## orthorhombic titanium silicide (TiSi2) (Cmcm), B_i diffusion, the diffusing boron pushes a host silicon atom off its site and takes its place along the way
r²SCAN results
remark: not checked against measurements; one hop wasn't confirmed by a DFT saddle, so a barrier may be higher; reaching this path from the most stable site may cost more
migration barrier for diffusion along [001] (without zero-point energy): 1.37 eV
migration barrier for diffusion along [001] (with zero-point energy): 1.33 eV

## CuAlP2Se6 monolayer with the CuInP2S6 prototype structure, P up, relaxed from a polar starting geometry
GGA-PBEsol results
remark: not checked against measurements; another form is lower than the polar one
lattice constant: 6.253 Å
thickness between its outer atomic planes: 3.37 Å
out-of-plane 2D polarization (positive upward): 4.08 pC/m
electrostatic potential step (vacuum above minus below): 0.461 V